{"compound": "CGeSi6", "space_group": "R3m", "system": "pressurized to 10 GPa", "method": "HSE12s+SOC", "density of states N(E) averaged over approximately EF ± 0.2 eV [states/eV per atom]": 0.017}
{"compound": "HfSbSc", "space_group": "P4/nmm", "method": "HSE06", "density of states N(E) averaged over approximately EF ± 0.2 eV [states/eV per atom]": 0.619}
{"compound": "InRh3", "space_group": "P6_3/mmc", "method": "r2SCAN+SOC", "density of states N(E) averaged over approximately EF ± 0.2 eV [states/eV per atom]": 0.709}
{"compound": "NbSe2", "space_group": "P4_2/mnm", "system": "pressurized to 2.5 GPa", "method": "HSE06", "density of states N(E) averaged over approximately EF ± 0.2 eV [states/eV per atom]": 0.402}
{"compound": "B2ReTi", "space_group": "Amm2", "method": "SOGGA11", "density of states N(E) averaged over approximately EF ± 0.2 eV [states/eV per atom]": 0.453, "average Fermi velocity [10⁵ m/s]": 4.391}
{"compound": "NbSb", "space_group": "P2_13", "method": "PBEsol", "density of states N(E) averaged over approximately EF ± 0.2 eV [states/eV per atom]": 0.798}
{"compound": "Al5CuNi2", "space_group": "Pm", "method": "r2SCAN", "density of states N(E) averaged over approximately EF ± 0.2 eV [states/eV per atom]": 0.352}
{"compound": "AgIrNbPt", "space_group": "Pmmm", "system": "keeping the NbIrRhPt lattice", "method": "vdW-DF3-opt2", "density of states N(E) averaged over approximately EF ± 0.2 eV [states/eV per atom]": 1.079, "average Fermi velocity [10⁵ m/s]": 2.907}
{"compound": "C4Mo2SiZr", "space_group": "P3m1", "method": "LDA", "density of states N(E) averaged over approximately EF ± 0.2 eV [states/eV per atom]": 0.345}
{"compound": "Ga3Ge2IrMg3", "space_group": "P-62m", "method": "rVV10", "remark": "doubtful", "density of states N(E) averaged over approximately EF ± 0.2 eV [states/eV per atom]": 0.359}
{"compound": "VAu3", "space_group": "P4/nmm", "method": "HISS", "density of states N(E) averaged over approximately EF ± 0.2 eV [states/eV per atom]": 0.377}
{"compound": "Ca2GaZn", "space_group": "Fm-3m", "method": "WC", "density of states N(E) averaged over approximately EF ± 0.2 eV [states/eV per atom]": 0.546, "average Fermi velocity [10⁵ m/s]": 6.908}